{"formula": "(2/3 CN + 1/3 P)/3C-SiC(111) (C face, ε = −1%)", "xc": "VASP (PBE)", "remark": "counted from the hydrogen-terminated face", "added surface stress [N/m]": -5.57}
{"formula": "GaSe doped to 10^18.1 cm⁻³ with cadmium, grown at 900 °C in 10^−2 bar of hydrogen with the anion chemical potential a fraction 1 of the way from the anion-poor to the anion-rich limit, and subsequently annealed at 575 °C", "xc": "HSE06 defect and phase energies in mass-action equilibrium", "log10 of the solubility per cm³": 17.39, "supersaturation [eV]": 0.287}
{"formula": "cubic AgMg2Pt", "sg": "Fm-3m, cubic", "case": "(110) surface plane", "xc": "RPBE", "remark": "relaxed again to a volume 12% larger than its try's", "adsorption energy of H by RPBE [eV]": -0.23, "adsorption energy of CO by RPBE [eV]": -0.88, "adsorption energy of H less that of CO by RPBE [eV]": 0.65}
{"formula": "tetragonal ErFe2Si2", "sg": "I4/mmm, tetragonal", "xc": "r²SCAN", "remark": "4f moments left out", "largest atomic moment [μB]": 2.57, "magnetisation [T]": 0.76, "size of the spin polarisation at Fermi level [%]": 12, "lead of parallel spins over the best other order [meV per magnetic atom]": 42}